DFT results

Task: estimate the DFT-r2SCAN result for TaIr [P21/m].
Answer: magnitude of C<sub>Q</sub>(Ir) 111 MHz and maximum iridium nuclear quadrupole resonance (NQR) frequency 55.8 MHz

Task: estimate the r2SCAN+SOC result for Mn2P [P4/nmm].
Answer: magnetic anisotropy energy density -0.50 MJ/m³ and magnetocrystalline anisotropy energy -0.059 meV per magnetic atom

Task: estimate the DFT-r2SCAN result for recoil-free γ-ray resonance absorption by iridium-193 in tetragonal LaRh<sub>2</sub>IrB [P4/mmm].
Answer: Ir quadrupole splitting -3.70 mm/s, EFG tensor eigenvalue V<sub>zz</sub> for Ir -24.0 ×10²¹ V/m² and EFG asymmetry parameter η at the Ir site 0.00

Task: estimate the r2SCAN+SOC result for Pd12Pt3Au [P4/mmm].
Answer: magnetic anisotropy energy density 0.25 MJ/m³, magnetocrystalline anisotropy energy 0.026 meV per magnetic atom, magnetic anisotropy field H<sub>K</sub> 2.6 T, magnetic hardness parameter 2.32 and theoretical maximum energy product 12 kJ/m³

Task: estimate the DFT-PBEsol result for rhombohedral SrRuO<sub>3</sub> [R-3c].
Answer: resistivity ρ<sub>a</sub> at T = 300 K 53 uOhm cm and electrical resistivity along the c axis at 300 K 57 uOhm cm
In experiments on SrRuO3 (GdFeO3-type orthorhombic perovskite, Pnma), the resistivity is 200 μΩ cm (single crystal, 300 K, approximate). In experiments on SrRuO3 (pseudo-cubic perovskite, Pnma), the resistivity is 280 μΩ cm (single crystal, 298 K).

Q: What does r2SCAN+U with HSE06's shift give for amorphous silicon aluminum lanthanum oxynitride (Si<sub>0.52</sub>Al<sub>0.34</sub>La<sub>0.14</sub>O<sub>1.509</sub>N<sub>0.168</sub>) (remark: a learned potential made the glass)?
A: The calculated Tauc bandgap E<sub>g</sub> is 5.826 eV and the index of refraction at 633 nm is 1.678.

Task: estimate the r2SCAN+rVV10 result for SiO<sub>2</sub> (101) (I-42d) on an AlTaO<sub>4</sub> (010) (Pbcn) substrate.
Answer: work of separation (WoS) 1.30 J/m² and interface dipole barrier 1.12 eV

Task: estimate the DFT-HSE06 result for F on O's site next to P on Ge's site in α-quartz GeO2 [P3121] (remark: F_O–P_Ge(0) has rearranged away from the named sites).
Answer: metastable ε(+/0) − E<sub>v</sub> 3.09 eV and metastable E<sub>c</sub> − ε(+/0) 2.46 eV

Task: estimate the r2SCAN+rVV10 result for orthorhombic Sr<sub>5</sub>Bi<sub>2</sub>As [Pnma].
Answer: magnetization M 0.00 μB/atom

Task: estimate the DFT-r2SCAN result for RbBe2F5 [C2].
Answer: root mean square displacement (RMSD) of F along the crystallographic a axis at 298 K 0.140 Å, u<sub>rms</sub>(F) along b at 298 K 0.149 Å and F c-axis RMS displacement at 298 K 0.166 Å

Q: What does r2SCAN+rVV10 shifted to the HSE06 gap give for monoclinic Rb<sub>2</sub>MoSe<sub>2</sub>S [C2/m]?
A: The direct contribution to the absorption coefficient at 589 nm is 3.3 per μm.

Q: What does r2SCAN+rVV10 give for the B-terminated NbB<sub>2</sub> (0001)–Au (001) interface?
A: The wetting angle θ is 45 degrees.

Q: What does DFT-r2SCAN give for orthorhombic TaV<sub>5</sub>S<sub>2</sub> [Immm]?
A: The θ<sub>CW</sub> is 6.6 K.

Task: estimate the DD-RSH-CAM result for interstitial H in ZnSnSb2 [I-42d].
Answer: ε(+/−) − E<sub>v</sub> 0.38 eV and E<sub>c</sub> − ε(+/−) 0.27 eV

Q: What does HSE06+SOC give for orthorhombic ordered Na<sub>0.5</sub>Li<sub>1.5</sub>Si<sub>3</sub> [Pnma]?
A: The Seebeck coefficient at zero doping and T = 900 K is 32 μV K⁻¹.

Q: What does HSE06+SOC give for conduction-band electrons in tetragonal CeSiO<sub>4</sub> [I4<sub>1</sub>/amd] (remark: The electrons are so heavy that they may hop rather than move in bands, which the calculation assumes)?
A: The maximum power factor per unit relaxation time (PF/τ) at 300 K is 7.6 ×10¹⁰ W/(m K² s), the maximum power factor per unit relaxation time (PF/τ) at 600 K is 5.6 ×10¹⁰ W/(m K² s) and the maximum power factor per unit relaxation time (PF/τ) at 900 K is 4.2 ×10¹⁰ W/(m K² s).

Task: estimate the r2SCAN+SOC result for trigonal Ba<sub>2</sub>Rh<sub>3</sub> [P-3m1].
Answer: magnetic anisotropy energy density 0.32 MJ/m³ and magnetocrystalline anisotropy energy 0.10 meV per magnetic atom

Q: What does DFT-r2SCAN give for YCuAuSi2 [I-4m2]?
A: The EFG tensor eigenvalue V<sub>zz</sub> for Au is -10.8 ×10²¹ V/m², the EFG asymmetry parameter η at the Au site is 0.00, the magnitude of C<sub>Q</sub>(Au) is 142 MHz, the maximum gold nuclear quadrupole resonance (NQR) frequency is 71.1 MHz, the EFG tensor eigenvalue V<sub>zz</sub> for Si is -0.86 ×10²¹ V/m² and the EFG asymmetry parameter η at the Si site is 0.42.

Q: What does r2SCAN+rVV10 give for rhombohedral SrCaIrZn [R3m]?
A: The EFG tensor eigenvalue V<sub>zz</sub> for Ir is 12.9 ×10²¹ V/m², the EFG asymmetry parameter η at the Ir site is 0.00, the magnitude of C<sub>Q</sub>(Ir) is 255 MHz and the maximum iridium nuclear quadrupole resonance (NQR) frequency is 128 MHz.

Q: What does DFT-r2SCAN give for rhombohedral Zn<sub>3</sub>Al<sub>2</sub>S<sub>6</sub> [R3] (remark: signs depend on the cell's orientation)?
A: The d11 coefficient for second-harmonic generation is -1.09 pm/V.

Task: estimate the DFT-r2SCAN result for Sr6Al7O16 [I-43d] (at 300 K).
Answer: frequency at 50% cumulative lattice thermal conductivity 40 1/cm and frequency at 90% cumulative lattice thermal conductivity 73 1/cm

Task: estimate the DFT-r2SCAN result for the 193Ir Mössbauer spectrum of Ca2MgIr2 [C2/c].
Answer: Ir quadrupole splitting -2.86 mm/s, EFG tensor eigenvalue V<sub>zz</sub> for Ir -17.0 ×10²¹ V/m² and EFG asymmetry parameter η at the Ir site 0.74

Q: What does HSE06+SOC give for positive charge carriers (holes) in elpasolite Cs<sub>2</sub>NaInF<sub>6</sub> (remark: The holes are so heavy that they may hop rather than move in bands, which the calculation assumes)?
A: The S (900 K, doping 1e+18 cm⁻³) is 960 μV K⁻¹, the S (900 K, doping 1e+19 cm⁻³) is 761 μV K⁻¹, the S (900 K, doping 1e+20 cm⁻³) is 563 μV K⁻¹ and the S (900 K, doping 1e+21 cm⁻³) is 365 μV K⁻¹.

Q: What does r2SCAN+SOC give for NbCoPt2 [Pmmn]?
A: The magnetic anisotropy energy density is 1.04 MJ/m³ and the magnetocrystalline anisotropy energy is 0.38 meV per magnetic atom.